formula & symmetry & functional & density of states N(E) averaged over approximately E$_F$ ± 0.2 eV [states/eV per atom] \\
\hline
rhombohedral Bi$_5$Ga$_4$In & R3m & DFT (r2SCAN) & 0.091 \\
orthorhombic Bi$_2$Cu$_2$AgNi$_3$ & Pmm2 & DFT-LDA & 0.644 \\